First-principles data

r²SCAN+rVV10 with HSE06 band edges predicts that Br on Se's site in trigonal Se in P3121 has a (+/0) thermodynamic transition level above the valence band edge of 0.60 eV, a (+/0) thermodynamic transition level below the conduction band edge of 0.97 eV, a (0/-) thermodynamic transition level above the valence band edge of 0.81 eV and a (0/-) thermodynamic transition level below the conduction band edge of 0.76 eV.
DFT-HSE06 predicts that Hᵢ in CoSbS₃ in Pnma, #62 has a (+/0) thermodynamic transition level above the valence band edge of 0.63 eV and a (+/0) thermodynamic transition level below the conduction band edge of 0.43 eV.